Simulation summary

1. Cd2Zn3STe4 (#160): Stillinger-Weber (force field) (remark: without LO-TO splitting) highest zone-center phonon 387 cm⁻¹
2. (100) FrCdP surface (#129), 9.0 Å thick film: HSE06 electron affinity 2.40 eV